Simulation summary

We ran rev-vdW-DF2 on the clean GaAs(110) surface with an adsorbed Sn_4 cluster (most stable configuration found, no reaction with the surface) (remark: the same calculation in r2SCAN+rVV10 missed its lab check; the program warned about an electronic state; the flat form isn't level) and found that its Eb = (E_slab + n E_atom − E_cluster/slab)/n is 3.00 eV.
When a 5-atom Sn cluster on bare C54-TiSi2(001) (lowest form found, unreacted with the surface) is calculated with PBEsol (remark: the same calculation in r2SCAN+rVV10 missed its lab check; rests on an intact structure that is metastable against reacting with the surface; the program warned about an electronic state; the thin slab distorts; the surface is metastable, as it has a lower form), the Eb = (E_slab + n E_atom − E_cluster/slab)/n is 4.14 eV.